Computed values

r2SCAN+U gives Ba2Fe3HP6O22 (space group P-1) a max. atomic-sphere spin moment ms of 4.06 Bohr magnetons. r2SCAN+rVV10 gives Rb3Ac2NpS6 (space group C2/m) a max. atomic-sphere spin moment ms of 3.68 Bohr magnetons. r2SCAN meta-GGA gives Cr2MnIr9 (space group P-1) a max. atomic-sphere spin moment ms of 3.38 Bohr magnetons. r2SCAN meta-GGA gives MnAs2 (space group Pnnm) a max. atomic-sphere spin moment ms of 3.26 Bohr magnetons and an energy difference E_non-AM − EAM between the most stable non-altermagnetic and altermagnetic orders of -93 meV per magnetic atom. r2SCAN meta-GGA predicts that hexagonal ZnSc₄C₂S (space group P6̄m2) has a max. atomic-sphere spin moment ms of 0.19 Bohr magnetons. r2SCAN meta-GGA predicts that triclinic Ga₂FeSe₃S (space group P1) has a max. atomic-sphere spin moment ms of 3.29 Bohr magnetons. r2SCAN meta-GGA predicts that Sc4MnAl3 (space group Pmmm) has a max. atomic-sphere spin moment ms of 3.90 Bohr magnetons. r2SCAN meta-GGA predicts that GdAu2In (space group Fm-3m) has a max. atomic-sphere spin moment ms of 7.08 Bohr magnetons. r2SCAN+rVV10 predicts that triclinic TcAg₂CsBr₈ (space group P1̄) has a max. atomic-sphere spin moment ms of 2.17 Bohr magnetons. r2SCAN+U+rVV10 predicts that orthorhombic ordered TiI₂.₅Br₀.₅ (space group Amm2) has a max. atomic-sphere spin moment ms of 0.86 Bohr magnetons. r2SCAN meta-GGA gives tetragonal In₂Ir₃V (space group P4/mmm) a max. atomic-sphere spin moment ms of 0.87 Bohr magnetons. r2SCAN+U+rVV10 predicts that Rb2CaMnBr6 (space group R-3) has a max. atomic-sphere spin moment ms of 4.55 Bohr magnetons. r2SCAN meta-GGA gives RbSrPdF6 (space group Imma) a max. atomic-sphere spin moment ms of 0.57 Bohr magnetons, an average spin splitting within 1 eV below the valence band maximum of 0.005 eV, a mean spin-splitting energy over the first 1 eV of the unoccupied bands of 0.007 eV and an energy difference E_non-AM − EAM between the most stable non-altermagnetic and altermagnetic orders of 0.0 meV per magnetic atom. r2SCAN meta-GGA predicts that monoclinic GaZn₃Mn₂ (space group C2/m) has a max. atomic-sphere spin moment ms of 3.79 Bohr magnetons. r2SCAN meta-GGA gives tetragonal Ba2YCu3O6 (space group P4/mmm) a max. atomic-sphere spin moment ms of 0.50 Bohr magnetons. In the lab, it shows an ordered moment of 0.64 μB (single crystal, for Cu, neutron diffraction). r2SCAN+U gives monoclinic Co₅LaSr₄O₁₅ (space group C2) a max. atomic-sphere spin moment ms of 2.59 Bohr magnetons. r2SCAN meta-GGA predicts that hexagonal CoFe₃YB (space group P6/mmm) has a max. atomic-sphere spin moment ms of 2.51 Bohr magnetons and an energy difference E_non-AM − EAM between the most stable non-altermagnetic and altermagnetic orders of -268 meV per magnetic atom. In experiments on CoFe3YB (P6/mmm), the ordered moment is 2.1 μB (for Fe, 300 K, 2c site, neutron diffraction). r2SCAN meta-GGA gives tetragonal ZnFe₂MnC (space group P4/mmm) a max. atomic-sphere spin moment ms of 2.96 Bohr magnetons. r2SCAN+rVV10 gives monoclinic URb₂Te₃ (space group C2/m) a max. atomic-sphere spin moment ms of 2.18 Bohr magnetons. r2SCAN+U+rVV10 gives Rb2MnBr4 (space group I4/mmm) a max. atomic-sphere spin moment ms of 4.51 Bohr magnetons. r2SCAN meta-GGA gives orthorhombic MnY₃C₃ (space group Cmcm) a max. atomic-sphere spin moment ms of 0.88 Bohr magnetons. r2SCAN meta-GGA predicts that monoclinic Co₂NiTe₄ (space group C2/m) has a max. atomic-sphere spin moment ms of 0.49 Bohr magnetons. r2SCAN meta-GGA gives orthorhombic FeNbGe (space group Amm2) a max. atomic-sphere spin moment ms of 2.47 Bohr magnetons. r2SCAN+rVV10 gives monoclinic PaRbBr₅ (space group C2/c) a max. atomic-sphere spin moment ms of 0.96 Bohr magnetons, an average spin splitting within 1 eV below the valence band maximum of 0.002 eV, a mean spin-splitting energy over the first 1 eV of the unoccupied bands of 0.006 eV and an energy difference E_non-AM − EAM between the most stable non-altermagnetic and altermagnetic orders of 0.0 meV per magnetic atom. r2SCAN meta-GGA predicts that Co2N (space group Pnnm) has a max. atomic-sphere spin moment ms of 1.10 Bohr magnetons and an energy difference E_non-AM − EAM between the most stable non-altermagnetic and altermagnetic orders of -43 meV per magnetic atom. r2SCAN meta-GGA predicts that MgZr2Co3 (space group P4/mmm) has a max. atomic-sphere spin moment ms of 1.54 Bohr magnetons. r2SCAN+U gives monoclinic Cu₃NiO₉P₂ (space group P2₁/c) a max. atomic-sphere spin moment ms of 1.73 Bohr magnetons, an average spin splitting within 1 eV below the valence band maximum of 0.013 eV, a mean spin-splitting energy over the first 1 eV of the unoccupied bands of 0.002 eV and an energy difference E_non-AM − EAM between the most stable non-altermagnetic and altermagnetic orders of 0.6 meV per magnetic atom. r2SCAN meta-GGA predicts that rhombohedral Lu (space group R3̄m) has a max. atomic-sphere spin moment ms of 0.25 Bohr magnetons. r2SCAN+U predicts that double perovskite TaCrCa₂O₆ has a max. atomic-sphere spin moment ms of 2.40 Bohr magnetons, an average spin splitting within 1 eV below the valence band maximum of 0.012 eV, a mean spin-splitting energy over the first 1 eV of the unoccupied bands of 0.020 eV and an energy difference E_non-AM − EAM between the most stable non-altermagnetic and altermagnetic orders of 0.2 meV per magnetic atom. r2SCAN+U predicts that monoclinic NpMgPb₂O₆ (space group C2/m) has a max. atomic-sphere spin moment ms of 0.99 Bohr magnetons. r2SCAN+rVV10 gives monoclinic Sn₂MnLi₄Se₇ (space group Cc) a max. atomic-sphere spin moment ms of 4.29 Bohr magnetons, an average spin splitting within 1 eV below the valence band maximum of 0.022 eV, a mean spin-splitting energy over the first 1 eV of the unoccupied bands of 0.036 eV and an energy difference E_non-AM − EAM between the most stable non-altermagnetic and altermagnetic orders of 0.2 meV per magnetic atom. r2SCAN+U predicts that orthorhombic CoSrO₃ (space group Pna2₁) has a max. atomic-sphere spin moment ms of 0.93 Bohr magnetons, an average spin splitting within 1 eV below the valence band maximum of 0.021 eV, a mean spin-splitting energy over the first 1 eV of the unoccupied bands of 0.013 eV and an energy difference E_non-AM − EAM between the most stable non-altermagnetic and altermagnetic orders of -0.1 meV per magnetic atom. Measurements on CoSrO3 (cubic perovskite, Pm-3m) find an ordered moment of 2.1 μB (polycrystal, for Co, electrochemical synthesis).